## BaPd5Ga2 intermetallic (Immm)
r²SCAN+SOC results
electronic density of states near the Fermi level (within about 0.4 eV): 0.300 states/eV per atom

## calcium platinum gallium silicide (Ca2Pt4GaSi3) (C222), indium atom occupying a silicon lattice site (In(Si)) (5-fold site), 1/9 substitution
SevenNet-l3i5 (machine-learned potential) results
substitution energy: 0.8 eV

## TaPt3S4Se4 (P3m1), neutral missing platinum atom (V(Pt)) (site 1 of 3), 36-atom host supercell, chemical potentials taken from the elemental phases
r²SCAN+D3(BJ) results
E_form: 4.1 eV

## Na2Li2NpO5 (Cm)
r²SCAN results
remark: doubtful
me*: 3.99 m_0

## pyrite-type GeN2, rhenium atom occupying a germanium lattice site (Re(Ge)), 1/8 substitution
r²SCAN results
remark: doubtful
highest spin moment of any atom: 1.667 μB

## Cr3Si-type Nb3Al, chromium atom occupying an aluminum lattice site (Cr(Al)), 1/16 substitution
HSE06 results
remark: doubtful: the cell isn't fully relaxed
substitution energy: 1.9 eV

## gold germanide (Au3Ge2) (P-1), (010)-oriented surface, 10.5-Å-thick slab
LDA results
electronic density of states near the Fermi level (within about 0.2 eV): 0.429 states/eV per atom

## Ga6N3P2As (Pm), boron atom occupying a gallium lattice site (B(Ga)) (site 4 of 6), 1/12 substitution
PET-OMat-S (machine-learned potential) results
substitution energy: 0.5 eV

## In2GaP2Sb (I-4m2), (100) surface, 8.4 Å film
r²SCAN+rVV10 results
calculated Eg (direct): 0.739 eV

## ordered ZnS0.25Se0.75 (Cm), (010)-oriented surface, 7.9-Å-thick slab
HSE06 results
ionization potential: 6.4 eV

## HfTe5, neutral Te vacancy (site 3 of 5) in a sheet, 30-atom cell
HSE06 results
calculated largest Eg near the Fermi energy: 1.035 eV
calculated highest occupied to lowest unoccupied eigenvalue gap: 1.035 eV

## ordered Nb3Al0.5Ga0.5 (Pm-3)
r²SCAN results
electronic density of states near the Fermi level (within about 0.4 eV): 1.180 states/eV per atom

## Co4Ni3 intermetallic (Immm), (100)-oriented surface, 6.1-Å-thick slab
MEAM (force field) results
surface energy γ: 2.0 J/m²

## zirconium rhodium nitride (Zr3RhN), (110) surface slab, thickness ≈ 9 Å, indices referred to the ordered cell
r²SCAN results
electron work function: 3.3 eV

## lithium calcium bromide (Li2CaBr4) (C2/m), (110)-oriented surface, 8.1-Å-thick slab
PBEsol results
ionization potential: 7.1 eV

## Cs2MgI4 (I4/mmm), (100) surface, 14.5 Å film
MACE-MPA-0 (machine-learned potential) results
surface energy γ: 0.1 J/m²